First-principles data

rock-salt InN (Fm-3m), at T = 300 K
functional: r²SCAN
third-order force as a percentage of the second-order force for classical thermal displacements: 16
% of heat-carrying phonon scattering from 4ph processes: 9
percentage of κ_lat carried by phonon coherences: 2